Calculated properties

initially bare MgO(100), then modified (O replaced by 2 F: 5.7 per nm²), recoil ejection of Mg from the surface, kick along the outward normal to the Mg atom, which has 1 Mg-O and 4 Mg-F bonds to the surface and lies 0.16 Å below the highest atom, 1.41 nm² cell at 0 K by PBEsol on r2SCAN geometries (remark: not checked against measurements) -> vertical dissociation energy for removing a neutral magnesium atom at fixed geometry 11.26 eV
Cl/GaAs(110) at a coverage of 5.9 atoms/nm² on the initially bare surface, recoil ejection of GaCl from the surface, collective outward-normal kick to GaCl, 2 Ga-As and 1 Ga-Cl surface bonds, Ga 1.95 Å below the highest atom, 1.35 nm² cell, 0 K by RPBE on r2SCAN geometries (remark: not checked against measurements) -> unrelaxed removal energy of neutral GaCl (all atoms fixed) 2.34 eV
initially bare Al(111), then modified (added F: 3.6 per nm²), recoil ejection of AlF from the surface, kick along the outward normal to the group AlF as a whole, which has 3 Al-Al and 2 Al-F bonds to the surface and whose Al lies 1.57 Å below the highest atom, 0.83 nm² cell at 0 K by r2SCAN meta-GGA (remark: this method missed its lab check on differences between elements' cohesive energies) -> unrelaxed removal energy of neutral AlF (all atoms fixed) 3.82 eV
H-terminated Si<sub>0.5</sub>Ge<sub>0.5</sub>(100)-(2×1) (one H per dimer atom) after addition of 4.9 HCl per nm², recoil ejection of H from the surface, H bonded to 1 surface Ge atom and 1.98 Å lower than the highest atom, initial velocity along the outward normal, 1.22 nm² supercell, T = 0 K by r2SCAN+rVV10 on r2SCAN geometries (remark: not checked against measurements) -> vertical dissociation energy for removing a neutral hydrogen atom at fixed geometry 3.27 eV
initially bare Mo(100), then modified (added N: 10.1 per nm²), recoil ejection of N from the surface, kick along the outward normal to the N atom, which has 5 N-Mo bonds to the surface and is outermost, 0.79 nm² cell at 0 K by RPBE on r2SCAN geometries (remark: the same calculation in r2SCAN missed its lab check on differences between elements' cohesive energies) -> vertical dissociation energy for removing a neutral nitrogen atom at fixed geometry 7.03 eV
initially bare TiN(100), then modified (N replaced by O: 5.6 per nm²), recoil ejection of TiO2 from the surface, kick along the outward normal to the group TiO2 as a whole with ligands that it shared with its neighbours, which has 3 Ti-N and 8 O-Ti bonds to the surface and whose Ti lies 0.27 Å below the highest atom, 0.71 nm² cell at 0 K by RPBE on r2SCAN geometries (remark: not checked against measurements) -> unrelaxed removal energy of neutral TiO<sub>2</sub> (all atoms fixed) 14.18 eV
H-terminated Si(110) (one H per surface Si) after addition of 0.8 HF per nm², recoil ejection of H from the surface, H bonded to 1 surface Si atom and 1.14 Å lower than the highest atom, initial velocity along the outward normal, 1.25 nm² supercell, T = 0 K by PBEsol on r2SCAN geometries (remark: the same calculation in r2SCAN missed its lab check on differences between elements' cohesive energies) -> vertical dissociation energy for removing a neutral hydrogen atom at fixed geometry 3.67 eV
monoclinic ZrO<sub>2</sub>(-111), initially bare, with O replaced by 2 F at 10.5 per nm², recoil ejection of ZrF from the surface, collective outward-normal kick to ZrF including bridging ligands, 3 Zr-O, 4 Zr-F and 1 F-Zr surface bonds, Zr 4.33 Å below the highest atom, 1.33 nm² cell, 0 K by PBEsol on r2SCAN geometries (remark: not checked against measurements) -> unrelaxed removal energy of neutral ZrF (all atoms fixed) 21.43 eV
α-quartz SiO<sub>2</sub>(0001) with a geminal-silanol density of 9.7 nm⁻², plus 0.7 HF/nm², recoil ejection of SiF(OH) from the surface, SiF(OH) recoiling as a unit along the outward normal, bound to the surface by 2 Si–O bonds, its Si initially 3.17 Å below the uppermost atom, 1.44 nm² supercell at 0 K by RPBE on r2SCAN geometries (remark: not checked against measurements) -> unrelaxed removal energy of neutral SiF(OH) (all atoms fixed) 9.59 eV
Ru(0001), with a full layer of H in fcc hollows, recoil ejection of RuH from the surface, outward kick normal to the surface on all of RuH including shared ligands, 9 Ru-Ru, 2 Ru-H, 2 H-Ru bonds to the surface, Ru 1.04 Å below the highest atom, A = 1.01 nm², T = 0 K by r2SCAN meta-GGA (remark: this method missed its lab check on differences between elements' cohesive energies) -> unrelaxed removal energy of neutral RuH (all atoms fixed) 8.63 eV
(001) face of monoclinic HfO<sub>2</sub>, reconstructed while bare and then modified by O-to-S exchange at 8.5 per nm², recoil ejection of HfS from the surface, collective outward-normal kick to HfS including bridging ligands, 2 Hf-O, 3 Hf-S and 1 S-Hf surface bonds, Hf 1.38 Å below the highest atom, 1.06 nm² cell, 0 K by RPBE on r2SCAN geometries (remark: not checked against measurements) -> unrelaxed removal energy of neutral HfS (all atoms fixed) 12.36 eV
hydroxylated α-Al2O3(0001), with 15.3 bridging OH per nm², then modified (added HCl: 0.7 per nm²), recoil ejection of Cl from the surface, kick along the outward normal to the Cl atom, which has no covalent bonds to the surface and is outermost, 1.37 nm² cell at 0 K by r2SCAN meta-GGA (remark: not checked against measurements; it's an ion on the surface but leaves neutral, so this includes moving an electron) -> vertical dissociation energy for removing a neutral chlorine atom at fixed geometry 5.52 eV
surface obtained by adding 1.5 S atoms per nm² to bare Cu(111), recoil ejection of S from the surface, topmost S, bonded to 3 Cu atoms of the slab, initial velocity along the outward normal, 0.66 nm² supercell, T = 0 K by RPBE on r2SCAN geometries (remark: the same calculation in r2SCAN missed its lab check on differences between elements' cohesive energies) -> vertical dissociation energy for removing a neutral sulfur atom at fixed geometry 3.94 eV
β-Si<sub>3</sub>N<sub>4</sub>(10-10) covered with NH<sub>2</sub> (4.5 nm⁻²) and NH (4.5 nm⁻²), recoil ejection of N from the surface, momentum imparted along the outward normal to N lying 2.70 Å below the uppermost atom and held to the surface by 3 N-Si bonds, 1.32 nm² surface cell at 0 K by HSE06 on r2SCAN geometries (remark: not checked against measurements) -> vertical dissociation energy for removing a neutral nitrogen atom at fixed geometry 11.20 eV